First-principles data

compound & symmetry & case & functional & remark & result \\
\hline
gallium nitride & - & $\mathrm{Be_{i}}$-$\mathrm{Mn_{Ga}}$ pair, charge +2, Cs symmetry, local vibrational mode: the 4th highest of 7, mostly of atoms other than the defect's Be, in a phonon gap & r2SCAN & its lab check passed, but had no case like this & ν$_{harm}$ 497 1/cm \\
bilayer of GaSe-type GaInSe2 (Se-Ga-In-Se from the bottom) on ZrSe2 sliding from AbC AbbA to AbC BccB stacking & - & stacking notation starts at the bottom, capitals mark anions, common in-plane lattice imposed on the layers & optB86b-vdW & not checked against measurements & in-plane lattice parameter a 3.826 Å; change in the electrostatic potential step (top vacuum minus bottom vacuum) -34.2 mV; 2D switchable OOP polarization (half the absolute change in dipole moment per area) 0.151 pC/m \\
baddeleyite-type hafnium oxide & - & $\mathrm{Vac_{Hf}}$-$\mathrm{W_{Hf}}$ pair, charge -3, spin 1/2, about C1 symmetry, nucleus: W with 7 O at 1.81 to 2.31 Å, part of the defect and with the most spin & DD-PBE0 on HSE06 geometries & transition-metal guests' couplings missed their lab check; much of the isotropic part may be the PAW potential's error; the PAW potential made test molecules' isotropic parts too large; the orbital term is left out, and may be large; the isotropic part lacks core polarization & A$_{iso}$(¹⁸³W) -201 MHz \\
acid hydrolysis of the Zn–Te bond in the ZnTe cluster model Zn(OH)(H$_2$O)$_2$-TeH by aqueous H$_3$O⁺ & - & extra explicit H2O: 3, etchant: 1 mol/L, reaction type: hydrolysis & r²SCAN-D4/SMD//B3LYP-D4 & this method missed its lab check; the change with temperature is unreliable; the metal has fewer neighbors than in many solids, so may react far more easily than its film; the metal may hold too few waters; ωB97M-V's barriers on metals are below measured ones & log10 of the pseudo-first-order Eyring rate constant per bond in s⁻¹ at 80 °C and 1 mol/L etchant 6.5; log10 of the pseudo-first-order Eyring rate constant per bond in s⁻¹ at 160 °C and 1 mol/L etchant 7.8 \\
aqueous conversion of [Mn(C2H4NO2)(OH)(H2O)3] (distorted octahedral, sextet, ligand bound by 1 amine N and 1 carboxyl O) to [Mn(C2H4NO2)(OH)(H2O)] (tetrahedral, sextet, ligand bound by 1 amine N and 1 carboxyl O) & - & balanced by liquid water; ligand, in any protonation state: glycinate & r²SCAN-D4/SMD//B3LYP-D4 with no outer waters & not checked against measurements & Gibbs energy change under standard-state conditions at 25 °C 4.4 kJ mol⁻¹ \\
rhombohedral aluminum fluoride & - & $\mathrm{Mn_{i}}$ center & DD-RSH-CAM & a lower state may be missing; less sure for a partly filled d or f shell; an unsure finite-size correction; a charge may not be stable; the carriers may be the host's own; the host's gap may be too wide; the guest may have taken a host atom's site; this method missed its lab check & (4+/5+) transition level above the valence band 1.49 eV; (4+/5+) transition level below the conduction band 14.04 eV \\
silicon & Fd-3m & (111) cleavage through a layer of substitutional Ge on Si sites, 1 Ge per 2 primitive in-plane unit cells (planar density 3.9 × 10¹⁴ cm⁻²), electrically neutral cell, fracture plane between layers initially 2.36 Å apart & PBEsol on rescaled r²SCAN geometries & not checked against measurements; may depend on the slab's thickness; less certain, as the guest may lift the face's reconstruction & E$_{seg}$ per Ge atom (bulk → relaxed cleavage surface, negative values weaken cohesion) -0.26 eV; relative change in relaxed work of separation with respect to the pure crystal -5.7 %; relaxed W$_{sep}$ (total for the two surfaces) 2.68 J m-2 \\
α-cristobalite SiO2(101) with 2.4 OSiMe3 and 2.4 OH per nm² & - & C atom (in a molecule with no bond to the surface; bonded to H, 2 C and Hf; one of 8 alike) of intact adsorbed Hf(MeCp)2Me(OMe), coverage 0.61 per nm² & r²SCAN+rVV10 & one of several forms of this termination & r(C-H) 1.08 Å; shortest C-C bond distance 1.40 Å; C-C bond length (max) 1.42 Å; r(C-Hf) 2.53 Å; vertical position with respect to the top non-H surface atom prior to adsorption 3.1 Å \\